When CuGaTe2 (copper gallium telluride) (No. 6) (-0.8% biaxial strain in the (001) plane) is calculated with DFT-LDA, the density of states within about 0.2 eV of the Fermi level is 0.059 states/eV per atom.

We ran r²SCAN on SnSe (tin selenide) (No. 221) and found that its density of states within about 0.2 eV of the Fermi level is 0.481 states/eV per atom.

When MgHf2N (C2/m) is calculated with r²SCAN, the density of states within about 0.2 eV of the Fermi level is 0.505 states/eV per atom and the mean Fermi velocity is 3.971 10⁵ m/s.

When W6SnPb (Pm-3) is calculated with HSE, the density of states within about 0.2 eV of the Fermi level is 0.405 states/eV per atom.

We ran r²SCAN on KLaAs (Imm2) (at 6 GPa) and found that its density of states within about 0.2 eV of the Fermi level is 0.483 states/eV per atom.

We ran GGA-PBEsol on TaNb4Ru5 (No. 10) (+2.4% uniaxial strain along [001], other dimensions held) and found that its density of states within about 0.2 eV of the Fermi level is 0.671 states/eV per atom and its uniaxial stress, positive in tension is 8.643 GPa.

We ran GGA-PBEsol on Ni3Sn-type Ti3In (+1% uniaxial strain along [1-100]) and found that its density of states within about 0.2 eV of the Fermi level is 0.992 states/eV per atom, its energy relative to the unstrained cell is 0.395 meV/atom and its uniaxial stress, positive in tension is 1.267 GPa.

When SnPt2STe4Se (No. 8) (+4.5% shear strain between [001] and [010]) is calculated with HISS, the density of states within about 0.2 eV of the Fermi level is 0.075 states/eV per atom.

When Co3CuSn4 (No. 156) is calculated with r2SCAN+rVV10 (remark: doubtful), the density of states within about 0.2 eV of the Fermi level is 0.649 states/eV per atom and the spin polarisation near the Fermi level is -33.69 %.

We ran LDA (VWN) on MgCu2-type ScNi2 (at 10 GPa) and found that its density of states within about 0.2 eV of the Fermi level is 0.664 states/eV per atom.

We ran GGA-PBEsol on Cs3FeS4 (I4/mmm) (remark: not the ground state) and found that its density of states within about 0.2 eV of the Fermi level is 0.750 states/eV per atom and its spin polarisation near the Fermi level is -22.81 %.

When Zr4RhCo3 (No. 123) is calculated with WC, the density of states within about 0.2 eV of the Fermi level is 1.075 states/eV per atom.

When Ge2TiTe4 (No. 12) is calculated with r²SCAN (remark: doubtful: the average over energy may be far from the value at the Fermi level itself, and can even change the other way), the density of states within about 0.2 eV of the Fermi level is 0.259 states/eV per atom.

We ran GGA-PBEsol on MnCo2Al3 (No. 123) and found that its density of states within about 0.2 eV of the Fermi level is 0.497 states/eV per atom, its spin polarisation near the Fermi level is -18.71 %, its shear modulus (Hill average) is 107.8 GPa, its Young's modulus (Hill average) is 268.2 GPa, its elastic constant C11 is 300.8 GPa and its elastic constant C12 is 115.0 GPa.

When Rh5Cu3 (No. 65) is calculated with PBEsol+SOC, the density of states within about 0.2 eV of the Fermi level is 1.354 states/eV per atom.

When YMnSb2 (P4/nmm) is calculated with HSE, the density of states within about 0.2 eV of the Fermi level is 0.373 states/eV per atom, the spin polarisation near the Fermi level is 5.18 % and the largest spin moment on one atom is 4.135 μB.